Calculated properties

| crystal | system | functional | remark | result |
|---|---|---|---|---|
| reaction RuCp2* + O* → Ru(cyclo[CCHCHCHCH])(Cp)* + OH* on Ru(10-15) | - | rev-vdW-DF2 | - | breaking C-H bond distance at the TS 1.44 Å; H-O separation at the saddle point for the nascent bond 1.30 Å; rigid-slab imaginary frequency at the first-order saddle point, given as a positive number 1680 cm-1; Bader charge on the adsorbate in the transition state (net) -1.38 e; zero-point energy correction to the forward activation energy -0.17 eV |
| reaction Rh(C2H4)2(acac)* → Rh(CH3C(O)CHC(CH2)O)(C2H4)2* + H* on Rh(111) precovered with 23.5 B per nm² | 1.57 nm² cell, acac: acetylacetonate | rev-vdW-DF2 | the layer has a lower arrangement that the search missed; the search may have missed a lower arrangement of the layer | breaking C-H bond distance at the TS 1.71 Å; rigid-slab imaginary frequency at the first-order saddle point, given as a positive number 946 cm-1; Bader charge on the adsorbate in the transition state (net) -0.29 e; zero-point energy correction to the forward activation energy -0.15 eV |
| cyclo[CH2CH2CH2CH2CH2CH2]* → cyclo[CH2CH2CH2CH2CH2CH]* + H* on Mo(110) | - | rev-vdW-DF2 | - | breaking C-H bond distance at the TS 1.61 Å; rigid-slab imaginary frequency at the first-order saddle point, given as a positive number 966 cm-1; Bader charge on the adsorbate in the transition state (net) -0.41 e; zero-point energy correction to the forward activation energy -0.17 eV |
| elementary step CH3N* + * → CH2N* + H* on Ir(111) | - | rev-vdW-DF2 | - | breaking C-H bond distance at the TS 1.46 Å; rigid-slab imaginary frequency at the first-order saddle point, given as a positive number 660 cm-1; Bader charge on the adsorbate in the transition state (net) -0.40 e; zero-point energy correction to the forward activation energy -0.14 eV |